With rev-vdW-DF2, we obtain for VMoS$_{4}$ (space group C2/m) a formation energy from the elements of -1.02 eV per atom.
With r²SCAN+D3(BJ), we obtain for SnGa$_{2}$I$_{6}$ (space group R3) a formation energy from the elements of -0.79 eV per atom.